First-principles data

Compound, System, Theory, Remark, Result
"SiOCH, modeled as methylated amorphous SiO2 with 2.8 Si-CH3 and 1.4 OH per nm²", "reaction O-H* + Mo(cht)(CO)3 → O-Mo(CO)3(cht·H)* (Mo(cht)(CO)3 = tricarbonyl(cycloheptatriene)molybdenum), surface cell area 1.45 nm²", HSE06-D3(BJ)//r2SCAN+rVV10, r2SCAN+rVV10 missed its lab check on barriers; a lower path may exist; a structure isn't fully relaxed; one patch of a glass that a learned potential made; the slab may have a lower form, energy barrier with respect to the adsorbed state 1.00 eV; apparent barrier (transition state vs. separated reactants) 0.10 eV
"Si(100)-(2×1), with one OH and one H on each dimer, and every OH on the same side of the row", "reaction O-H* + O-Si(SiCl3)Cl2* → (O)2Si(SiCl3)Cl* + HCl (later ligand exchange; following O-H* + Si2Cl6 → O-Si(SiCl3)Cl2* + HCl; the grafted Si is bonded to one O of the surface; SiCl3 = trichlorosilyl), 1.18 nm² cell", RPBE//r2SCAN+rVV10, r2SCAN+rVV10 missed its lab check on barriers; may be largely strain, activation energy 1.56 eV; reverse barrier from the adsorbed products 0.37 eV